First-principles data

According to DFT (r2SCAN), TlAgSrF6 (P42nm) has a NN Tl–F separation of 2.17 Å, a NN Ag–F separation of 2.39 Å and a NN Sr–F separation of 2.39 Å.

According to DFT (r2SCAN), MgWRu2 (P4/mmm) has a NN W–Ru separation of 2.63 Å and a NN Mg–Ru separation of 2.74 Å.

According to DFT (r2SCAN), Sr4Pt2Al3 (No. 12) has a NN Pt–Al separation of 2.53 Å and a NN Sr–Pt separation of 3.14 Å.

At the r2SCAN+rVV10 level, NiTiTe2 (No. 64) shows a nearest-neighbour Ni–Ni distance of 2.48 Å, a NN Ni–Te separation of 2.52 Å and a NN Ni–Ti separation of 2.55 Å.

At the DFT (r2SCAN) level, MoPd4Pt4 (No. 139) shows a nearest-neighbour Pd–Pd distance of 2.69 Å, a NN Mo–Pd separation of 2.72 Å and a NN Mo–Pt separation of 2.73 Å.

At the DFT (r2SCAN) level, CePt2Sn (No. 194) shows a NN Pt–Sn separation of 2.77 Å and a NN Ce–Pt separation of 3.06 Å.

At the DFT (r2SCAN) level, Ni2Ir (No. 8) shows a NN Ni–Ir separation of 2.51 Å and a nearest-neighbour Ni–Ni distance of 2.52 Å.

According to DFT (r2SCAN), TlPaWO6 (Imma) has a NN W–O separation of 1.91 Å, a NN Pa–O separation of 2.17 Å and a NN Tl–O separation of 2.64 Å.

According to DFT (r2SCAN), FePdAs (No. 11) has a NN Fe–As separation of 2.46 Å and a NN Pd–As separation of 2.54 Å.

According to DFT (r2SCAN), CuMnS4 (No. 14) has a nearest-neighbour S–S distance of 2.05 Å, a NN Cu–S separation of 2.45 Å and a NN Mn–S separation of 2.52 Å.

According to DFT (r2SCAN), LaMgSn (No. 194) has a NN Mg–Sn separation of 2.88 Å and a NN La–Mg separation of 3.47 Å.

At the r2SCAN+rVV10 level, Ba2SrPt (Cmmm) shows a NN Ba–Pt separation of 3.05 Å and a NN Sr–Pt separation of 3.07 Å.

At the r2SCAN+U level, Cr2Te4O11 (No. 14) shows a NN Te–O separation of 1.86 Å and a NN Cr–O separation of 1.95 Å.

At the DFT (r2SCAN) level, Sc6PtCu5 (No. 65) shows a NN Sc–Cu separation of 2.77 Å and a NN Sc–Pt separation of 2.81 Å.

According to DFT (r2SCAN), monoclinic potassium dihydrogen phosphate (No. 4) has a NN H–O separation of 1.00 Å, a NN P–O separation of 1.49 Å and a NN K–O separation of 2.68 Å.

According to r2SCAN+rVV10, Ba3S2 (R-3m) has a NN Ba–S separation of 3.13 Å.

According to DFT (r2SCAN), UOs2Zn20 (No. 227) has a NN Os–Zn separation of 2.50 Å, a nearest-neighbour Zn–Zn distance of 2.62 Å and a NN U–Zn separation of 3.06 Å.

According to DFT (r2SCAN), La3CoAl3Sn2 (P-62m) has a NN Co–Al separation of 2.76 Å, a NN La–Co separation of 2.89 Å and a NN Al–Sn separation of 3.08 Å.

According to r2SCAN+rVV10, mercury peroxide (HgO2) (No. 61) has a nearest-neighbour O–O distance of 1.47 Å and a NN Hg–O separation of 2.09 Å.

According to DFT (r2SCAN), Ti2Co4Ga3 (No. 164) has a nearest-neighbour Co–Co distance of 2.36 Å, a NN Co–Ga separation of 2.40 Å and a NN Ti–Co separation of 2.45 Å.

At the DFT (r2SCAN) level, Pd7AuP2 (No. 139) shows a NN Pd–P separation of 2.36 Å and a NN Pd–Au separation of 2.80 Å.

According to DFT (r2SCAN), CaAl2SiO6 (No. 14) has a NN Si–O separation of 1.60 Å, a NN Al–O separation of 1.72 Å and a NN Ca–O separation of 2.32 Å.

According to DFT (r2SCAN), FeNi2Pd6 (P-3) has a NN Ni–Pd separation of 2.55 Å and a NN Fe–Pd separation of 2.56 Å.

At the r2SCAN+U level, MgNi2Fe3Sb(PO4)6 (No. 1) shows a NN P–O separation of 1.49 Å, a NN Fe–O separation of 1.92 Å, a NN Sb–O separation of 1.93 Å, a NN Mg–O separation of 2.01 Å and a NN Ni–O separation of 2.02 Å.

According to r2SCAN+U+rVV10, Cu2CoF8 (No. 2) has a NN Co–F separation of 1.84 Å and a NN Cu–F separation of 1.88 Å.

According to DFT (r2SCAN), CsPrSiO4 (No. 11) has a NN Si–O separation of 1.62 Å, a NN Pr–O separation of 2.40 Å and a NN Cs–O separation of 3.09 Å.

At the DFT (r2SCAN) level, Hf2PdGa (No. 123) shows a NN Hf–Pd separation of 2.88 Å and a NN Hf–Ga separation of 2.90 Å.

At the DFT (r2SCAN) level, CuAs (No. 194) shows a nearest-neighbour Cu–Cu distance of 2.48 Å and a NN Cu–As separation of 2.54 Å.

According to DFT (r2SCAN), Pd8CuGa2 (No. 71) has a NN Pd–Ga separation of 2.57 Å and a NN Pd–Cu separation of 2.62 Å.

According to DFT (r2SCAN), Ni5Pt3 (No. 123) has a nearest-neighbour Ni–Ni distance of 2.44 Å and a NN Ni–Pt separation of 2.62 Å.

According to DFT (r2SCAN), NaTl2F7 (No. 166) has a NN Tl–F separation of 2.10 Å and a NN Na–F separation of 2.42 Å.

According to r2SCAN+rVV10, cesium dibromoiodide (CsIBr2) (No. 166) has a NN I–Br separation of 2.72 Å and a NN Cs–Br separation of 3.62 Å.